| compound | space group | functional | energy of mixing from MgZn3Se2Te2 and MgZn3S2Te2 in the Pmm2 structure [meV/atom] |
|---|---|---|---|
| Mg2Zn6Se3STe4 | Fmm2 | DFT (PBEsol) | 4.770 |